Calculated properties

Ca2OSe (Pmmn), temperature: 300, mass of: Ca, mass: 24.3 by Boltzmann equation in r2SCAN, with Ca's mass set to 24.3 => relative coherence contribution to the lattice thermal conductivity at 300 K (BTE, r2SCAN, one element's mass changed) 3.49 %, four-phonon contribution to the total scattering rate of heat-carrying phonons at 300 K with one element's mass modified (BTE, r2SCAN) 8.1 %, κ-weighted median phonon MFP at 300 K with mass substitution on one element (Boltzmann transport, r2SCAN meta-GGA) 15.2 nm, κ_L along a at 300 K (BTE, r2SCAN, one element's mass modified) 6.01 W/m·K, b-axis lattice thermal conductivity at 300 K (BTE, r2SCAN) with the atomic mass of one element changed 9.90 W/m·K, c-axis lattice thermal conductivity at 300 K from the Boltzmann transport equation in r2SCAN with the atomic mass of one element altered 4.54 W/m·K
Cd4BeTe5 (I-4), temperature: 300, grain: 20, mass of: Be, mass: 112.4 by Boltzmann equation in r2SCAN, with Be's mass set to 112.4 => relative coherence contribution to the lattice thermal conductivity at 300 K (BTE, r2SCAN, one element's mass changed) 2.71 %, four-phonon contribution to the total scattering rate of heat-carrying phonons at 300 K with one element's mass modified (BTE, r2SCAN) 16.1 %, κ-weighted median phonon MFP at 300 K with mass substitution on one element (Boltzmann transport, r2SCAN meta-GGA) 168.3 nm, κ_L along a at 300 K (BTE, r2SCAN, one element's mass modified) 4.39 W/m·K, b-axis lattice thermal conductivity at 300 K (BTE, r2SCAN) with the atomic mass of one element changed 4.39 W/m·K, c-axis lattice thermal conductivity at 300 K from the Boltzmann transport equation in r2SCAN with the atomic mass of one element altered 4.05 W/m·K
Zn2AsN3 (Cmc21), temperature: 300, mass of: As, mass: 31.0 by Boltzmann equation in r2SCAN, with As's mass set to 31 => relative coherence contribution to the lattice thermal conductivity at 300 K (BTE, r2SCAN, one element's mass changed) 0.46 %, four-phonon contribution to the total scattering rate of heat-carrying phonons at 300 K with one element's mass modified (BTE, r2SCAN) 5.6 %, κ-weighted median phonon MFP at 300 K with mass substitution on one element (Boltzmann transport, r2SCAN meta-GGA) 409.7 nm, κ_L along a at 300 K (BTE, r2SCAN, one element's mass modified) 34.28 W/m·K, b-axis lattice thermal conductivity at 300 K (BTE, r2SCAN) with the atomic mass of one element changed 32.23 W/m·K, c-axis lattice thermal conductivity at 300 K from the Boltzmann transport equation in r2SCAN with the atomic mass of one element altered 37.20 W/m·K
CuBe2GaTe4 (I-42m), temperature: 300, mass of: Be, mass: 65.4 by Boltzmann equation in r2SCAN, with Be's mass set to 65.4 => relative coherence contribution to the lattice thermal conductivity at 300 K (BTE, r2SCAN, one element's mass changed) 0.70 %, four-phonon contribution to the total scattering rate of heat-carrying phonons at 300 K with one element's mass modified (BTE, r2SCAN) 11.1 %, κ-weighted median phonon MFP at 300 K with mass substitution on one element (Boltzmann transport, r2SCAN meta-GGA) 112.3 nm, κ_L along a at 300 K (BTE, r2SCAN, one element's mass modified) 16.71 W/m·K, b-axis lattice thermal conductivity at 300 K (BTE, r2SCAN) with the atomic mass of one element changed 16.71 W/m·K, c-axis lattice thermal conductivity at 300 K from the Boltzmann transport equation in r2SCAN with the atomic mass of one element altered 14.55 W/m·K
ordered Cd0.5Zn0.5S (P-4m2), temperature: 300, mass of: Zn, mass: 9.0 by Boltzmann equation in r2SCAN, with Zn's mass set to 9 => relative coherence contribution to the lattice thermal conductivity at 300 K (BTE, r2SCAN, one element's mass changed) 0.58 %, four-phonon contribution to the total scattering rate of heat-carrying phonons at 300 K with one element's mass modified (BTE, r2SCAN) 13.6 %, κ-weighted median phonon MFP at 300 K with mass substitution on one element (Boltzmann transport, r2SCAN meta-GGA) 91.2 nm, κ_L along a at 300 K (BTE, r2SCAN, one element's mass modified) 13.91 W/m·K, b-axis lattice thermal conductivity at 300 K (BTE, r2SCAN) with the atomic mass of one element changed 13.91 W/m·K, c-axis lattice thermal conductivity at 300 K from the Boltzmann transport equation in r2SCAN with the atomic mass of one element altered 10.73 W/m·K
MgBeTe2 (I-42d), temperature: 300, mass of: Be, mass: 63.5 by Boltzmann equation in r2SCAN+rVV10, with Be's mass set to 63.5 => relative coherence contribution to the lattice thermal conductivity at 300 K (BTE, r2SCAN, one element's mass changed) 0.99 %, four-phonon contribution to the total scattering rate of heat-carrying phonons at 300 K with one element's mass modified (BTE, r2SCAN) 11.0 %, κ-weighted median phonon MFP at 300 K with mass substitution on one element (Boltzmann transport, r2SCAN meta-GGA) 174.1 nm, κ_L along a at 300 K (BTE, r2SCAN, one element's mass modified) 13.24 W/m·K, b-axis lattice thermal conductivity at 300 K (BTE, r2SCAN) with the atomic mass of one element changed 13.24 W/m·K, c-axis lattice thermal conductivity at 300 K from the Boltzmann transport equation in r2SCAN with the atomic mass of one element altered 13.10 W/m·K
ilmenite-type magnesium metagermanate, temperature: 300, grain: 20, mass of: Mg, mass: 65.4 by Boltzmann equation in r2SCAN+rVV10, with Mg's mass set to 65.4 => relative coherence contribution to the lattice thermal conductivity at 300 K (BTE, r2SCAN, one element's mass changed) 1.89 %, four-phonon contribution to the total scattering rate of heat-carrying phonons at 300 K with one element's mass modified (BTE, r2SCAN) 3.0 %, κ-weighted median phonon MFP at 300 K with mass substitution on one element (Boltzmann transport, r2SCAN meta-GGA) 74.5 nm, κ_L along a at 300 K (BTE, r2SCAN, one element's mass modified) 17.32 W/m·K, b-axis lattice thermal conductivity at 300 K (BTE, r2SCAN) with the atomic mass of one element changed 17.32 W/m·K, c-axis lattice thermal conductivity at 300 K from the Boltzmann transport equation in r2SCAN with the atomic mass of one element altered 15.06 W/m·K
SrGaH5 (Pnma), temperature: 300, mass of: H, mass: 16.0 by Boltzmann equation in r2SCAN, with H's mass set to 16 => relative coherence contribution to the lattice thermal conductivity at 300 K (BTE, r2SCAN, one element's mass changed) 37.00 %, four-phonon contribution to the total scattering rate of heat-carrying phonons at 300 K with one element's mass modified (BTE, r2SCAN) 34.0 %, κ-weighted median phonon MFP at 300 K with mass substitution on one element (Boltzmann transport, r2SCAN meta-GGA) 3.8 nm, κ_L along a at 300 K (BTE, r2SCAN, one element's mass modified) 0.70 W/m·K, b-axis lattice thermal conductivity at 300 K (BTE, r2SCAN) with the atomic mass of one element changed 0.96 W/m·K, c-axis lattice thermal conductivity at 300 K from the Boltzmann transport equation in r2SCAN with the atomic mass of one element altered 0.70 W/m·K
chalcopyrite silver gallium telluride, temperature: 300, mass of: Ag, mass: 6.9 by Boltzmann equation in r2SCAN+rVV10, with Ag's mass set to 6.9 => relative coherence contribution to the lattice thermal conductivity at 300 K (BTE, r2SCAN, one element's mass changed) 2.65 %, four-phonon contribution to the total scattering rate of heat-carrying phonons at 300 K with one element's mass modified (BTE, r2SCAN) 25.5 %, κ-weighted median phonon MFP at 300 K with mass substitution on one element (Boltzmann transport, r2SCAN meta-GGA) 42.6 nm, κ_L along a at 300 K (BTE, r2SCAN, one element's mass modified) 3.53 W/m·K, b-axis lattice thermal conductivity at 300 K (BTE, r2SCAN) with the atomic mass of one element changed 3.53 W/m·K, c-axis lattice thermal conductivity at 300 K from the Boltzmann transport equation in r2SCAN with the atomic mass of one element altered 3.10 W/m·K
HgBeSe2 (I-42d), temperature: 300, mass of: Hg, mass: 112.4 by Boltzmann equation in r2SCAN, with Hg's mass set to 112.4 => relative coherence contribution to the lattice thermal conductivity at 300 K (BTE, r2SCAN, one element's mass changed) 7.00 %, four-phonon contribution to the total scattering rate of heat-carrying phonons at 300 K with one element's mass modified (BTE, r2SCAN) 25.0 %, κ-weighted median phonon MFP at 300 K with mass substitution on one element (Boltzmann transport, r2SCAN meta-GGA) 80.3 nm, κ_L along a at 300 K (BTE, r2SCAN, one element's mass modified) 2.24 W/m·K, b-axis lattice thermal conductivity at 300 K (BTE, r2SCAN) with the atomic mass of one element changed 2.24 W/m·K, c-axis lattice thermal conductivity at 300 K from the Boltzmann transport equation in r2SCAN with the atomic mass of one element altered 1.95 W/m·K
ZrSiO4 (I41/amd), temperature: 300, grain: 20, mass of: Si, mass: 74.9 by Boltzmann equation in r2SCAN, with Si's mass set to 74.9 => relative coherence contribution to the lattice thermal conductivity at 300 K (BTE, r2SCAN, one element's mass changed) 2.57 %, four-phonon contribution to the total scattering rate of heat-carrying phonons at 300 K with one element's mass modified (BTE, r2SCAN) 3.0 %, κ-weighted median phonon MFP at 300 K with mass substitution on one element (Boltzmann transport, r2SCAN meta-GGA) 47.1 nm, κ_L along a at 300 K (BTE, r2SCAN, one element's mass modified) 18.71 W/m·K, b-axis lattice thermal conductivity at 300 K (BTE, r2SCAN) with the atomic mass of one element changed 18.71 W/m·K, c-axis lattice thermal conductivity at 300 K from the Boltzmann transport equation in r2SCAN with the atomic mass of one element altered 24.62 W/m·K
CuIn3P2S2 (P-4m2), temperature: 300, mass of: S, mass: 127.6 by Boltzmann equation in r2SCAN, with S's mass set to 127.6 => relative coherence contribution to the lattice thermal conductivity at 300 K (BTE, r2SCAN, one element's mass changed) 1.43 %, four-phonon contribution to the total scattering rate of heat-carrying phonons at 300 K with one element's mass modified (BTE, r2SCAN) 17.6 %, κ-weighted median phonon MFP at 300 K with mass substitution on one element (Boltzmann transport, r2SCAN meta-GGA) 66.2 nm, κ_L along a at 300 K (BTE, r2SCAN, one element's mass modified) 6.72 W/m·K, b-axis lattice thermal conductivity at 300 K (BTE, r2SCAN) with the atomic mass of one element changed 6.72 W/m·K, c-axis lattice thermal conductivity at 300 K from the Boltzmann transport equation in r2SCAN with the atomic mass of one element altered 4.21 W/m·K